DFT results

Ta3Fe8In intermetallic (P3m1, No. 156) was studied in r²SCAN, where its average volume per atom equals 13.6 Å³/atom. Hf5PdSn3 (P63/mcm) was studied in r²SCAN, where its interband ε2 averaged over 800–2500 nm equals 31. Within r²SCAN, Ca2Zn3Al4Sn intermetallic (P-4m2, No. 115) is found to have a density of states at the Fermi level of 0.20 per eV per atom. Pt2NiAl intermetallic (P4/mmm, No. 123) was studied in r²SCAN, where its magnitude of the Ni spin magnetic moment with spin-orbit coupling equals 0.66 μ_B and its total spin magnetization with SOC equals 0.81 μB per formula unit.